Nb on Hf's site in a stack of monoclinic HfO2(010) between TiN(001) electrodes with 3.7 more O per nm² (2.9 Å from the electrode's outer plane at interface 1, at a site bonded to 6 O, 9.4×10¹³ per cm²) was studied in DFT-r2SCAN (remark: one site in one model; only its sign was checked against measurements), where its change in n-type Schottky barrier height, ΔSBH_n (positive with rising EWF) equals -0.01 eV. F on N's site in a stack of monoclinic ZrO2(010) between TiN(001) electrodes with 5.5 more O per nm² (at interface 1, in the electrode monolayer next to the oxide, with 5 Ti–defect bonds, 9.2×10¹³ cm⁻²) was studied in DFT-r2SCAN (remark: one site in one model; only its sign was checked against measurements), where its change in n-type Schottky barrier height, ΔSBH_n (positive with rising EWF) equals -0.04 eV. Within DFT-HSE06, C_O in orthorhombic Hf0.5Zr0.5O2 between TiN(111) electrodes with 5.6 extra O per nm² (1.4 Å from the terminating plane of the electrode at interface 2, local bonding 3 Ti + 1 Zr, density per area 6.3×10¹³ cm⁻²) (remark: one site in one model; run without spin; only its sign was checked against measurements) is found to have a change in n-type Schottky barrier height, ΔSBH_n (positive with rising EWF) of 0.13 eV.